First-principles data

ZrN in Fm-3m, no. 225, P interstitial, kick-out configuration with P on the N site, in equilibrium with 1 bar PH3 and 1 bar H2, provided no compound precipitates
functional: DFT-r2SCAN
remark: not checked against measurements
log10 of the solubility in P atoms per host atom (100 °C): -75.5
log10 of the solubility in P atoms per host atom (400 °C): -41.4
log10 of the solubility in P atoms per host atom (800 °C): -25.5